Calculated properties

CCSD(T)//ωB97X-D3(BJ) predicts that H⁻ production by DEA to gas-phase CHF$_2$O with COF$_2$ as the neutral fragment (parent molecule: difluoromethoxy radical) (remark: not checked against measurements) has a thermochemical threshold at 0 K of -0.57 eV. CCSD(T)//ωB97X-D3(BJ) predicts that the gas-phase ion-pair formation e⁻ + SiMe3(OH) → SiMe3⁺ + OH⁻ + e⁻ (remark: not checked against measurements) has a thermochemical threshold at 0 K of 10.10 eV. ωB97M-V//ωB97X-D3(BJ) gives the gas-phase dissociative ionization e⁻ + SiFBrI → SiBrI⁺ + F + 2 e⁻ (remark: not checked against measurements) a thermochemical threshold at 0 K of 13.55 eV. r2SCAN-D4//ωB97X-D3(BJ) gives the gas-phase dissociative ionization e⁻ + SiMe2(SH) → SiMe(SH)⁺ + CH3 + 2 e⁻ (remark: not checked against measurements) a thermochemical threshold at 0 K of 10.26 eV. ωB97M-V//ωB97X-D3(BJ) predicts that the gas-phase ion-pair formation e⁻ + nPrSH → nPr⁺ (rearranged) + SH⁻ + e⁻ (parent molecule: 1-propanethiol) (remark: not checked against measurements) has a thermochemical threshold at 0 K of 7.98 eV. PBE0-D3(BJ)//ωB97X-D3(BJ) gives the electron-induced ionization and fragmentation of an isolated Ru(O$_2$CH) molecule into atomic ruthenium and a rearranged O$_2$CH⁺ ion (2 outgoing electrons) (remark: not checked against measurements; an atom's spin-orbit lowering may be too small) a thermochemical threshold at 0 K of 11.21 eV. B2GP-PLYP-D3(BJ)//ωB97X-D3(BJ) gives the gas-phase dissociative ionization e⁻ + HfCp(NH2)2 → Hf(NH2)2 + Cp⁺ + 2 e⁻ (remark: not checked against measurements; the spin-orbit correction may lower a closed shell slightly too much) a thermochemical threshold at 0 K of 12.60 eV. CCSD(T)//ωB97X-D3(BJ) predicts that the gas-phase ion-pair formation e⁻ + AlMe3(NH3) → AlMe2(NH3)⁺ + CH3⁻ + e⁻ (remark: not checked against measurements) has a thermochemical threshold at 0 K of 8.53 eV. r2SCAN-D4//ωB97X-D3(BJ) predicts that the gas-phase ion-pair formation e⁻ + HfCp(NH2)3 → HfCp(NH2)2⁺ + NH2⁻ + e⁻ (remark: not checked against measurements) has a thermochemical threshold at 0 K of 9.25 eV. PBE0-D3(BJ)//ωB97X-D3(BJ) predicts that the gas-phase dissociative ionization e⁻ + MoCl4(NEt2) → MoCl4 + NEt2⁺ (rearranged) + 2 e⁻ (remark: not checked against measurements) has a thermochemical threshold at 0 K of 6.97 eV. r2SCAN-D4//ωB97X-D3(BJ) predicts that the gas-phase ion-pair formation e⁻ + ZrCl2(NEt2) → ZrCl2⁻ + NEt2⁺ (rearranged) + e⁻ (remark: not checked against measurements) has a thermochemical threshold at 0 K of 7.87 eV. r2SCAN-D4//ωB97X-D3(BJ) gives H⁻ production by DEA to gas-phase RuH(CO)$_3$ with Ru(CO)$_3$ as the neutral fragment (remark: not checked against measurements) a thermochemical threshold at 0 K of 1.90 eV. r2SCAN-D4//ωB97X-D3(BJ) gives the gas-phase dissociative ionization e⁻ + RuCp(allyl)(CO) → RuCp(CO) + allyl⁺ + 2 e⁻ (remark: not checked against measurements) a thermochemical threshold at 0 K of 11.75 eV. B2GP-PLYP-D3(BJ)//ωB97X-D3(BJ) gives the gas-phase dissociative electron attachment e⁻ + AcOMe → CH3CO + OCH3⁻ (parent molecule: methyl acetate) (remark: not checked against measurements) a thermochemical threshold at 0 K of 2.68 eV. B2GP-PLYP-D3(BJ)//ωB97X-D3(BJ) gives the gas-phase dissociative electron attachment e⁻ + MoO2(NMe2)2 → MoO2(NMe2) + NMe2⁻ (remark: not checked against measurements) a thermochemical threshold at 0 K of 3.08 eV. r2SCAN-D4//ωB97X-D3(BJ) predicts that the gas-phase ion-pair formation e⁻ + Hf(NMe2)(OEt) → Hf(NMe2)⁺ + OEt⁻ + e⁻ (remark: not checked against measurements) has a thermochemical threshold at 0 K of 9.24 eV.